Calculated properties

Q: What does DFT-HSE06 give for the (111) surface of diamond-cubic Ge (Fd-3m) (ending in Ge over Ge, from the bulk band edges)?
A: The conduction band minimum below the vacuum level is 4.1 eV.
In experiments on it, the electron affinity is 4.13 eV (single crystal, (111) face, photoelectric threshold minus gap).

Task: estimate the DFT-r2SCAN result for the (0001) surface of Ca2MnIr3 (R-3m) (ending in Mn over Ca).
Answer: E_vac − E_F 3.3 eV

Q: What does DFT-HSE06 give for F on O's site next to N on O's site in monoclinic HfO2 (P21/c)?
A: The pair binding energy for (F(O)-N(O))[5+] formed from F(O)[+] + N(O)[4+] (positive means attraction) is -0.73 eV, the pair binding energy for (F(O)-N(O))[3+] formed from F(O)[+] + N(O)[2+] (positive means attraction) is -0.32 eV, the pair binding energy for (F(O)-N(O))[0] formed from F(O)[+] + N(O)[-] (positive means attraction) is 0.37 eV and the pair binding energy for (F(O)-N(O))[-] formed from F(O)[0] + N(O)[-] (positive means attraction) is 0.24 eV.

Task: estimate the DFT-r2SCAN result for a dilute Zn impurity in Ca-Pt-Al compound CaPtAl (Pnma, No. 62) (remark: it replaces Al; with a chemical potential of -0.78 eV for the replaced atom).
Answer: enthalpy of dissolution of the solute from its elemental form -0.24 eV